formula, space group, system, method, result
SrLa5In4, P4/mmm, "cadmium substitutional on indium (Cd(In)) (site 2 of 2), substitution level 1/16", optPBE-vdW, "near-Fermi-level density of states (DOS, window half-width ≈ 0.4 eV) 1.147 states/eV per atom"
AgCu5(010) slab, Cmmm, film 10.9 angstroms in thickness, HSE06 hybrid DFT, calculated bandgap energy 0.00 eV